CuCN (space group P6mm)
functional: r2SCAN+D3(BJ)
remark: doubtful: two programs disagree under rev-vdW-DF2
V/N: 14.7 Å3/atom

HfZr6N7 (space group R-3m), at 12 GPa
functional: GGA-PBEsol
electronic density of states near the Fermi level (within about 0.4 eV): 0.310 states/eV per atom

Ru5Au (space group P4/mmm, #123), in the Pt5Au lattice
functional: r²SCAN
bulk modulus B_0: 143 GPa

C13H9NSe (space group P2_12_12_1, #19), under an applied pressure of 1 GPa
functional: r2SCAN+D3(BJ)
lowest zone-center optical phonon frequency (negative if imaginary): 23.53 cm⁻¹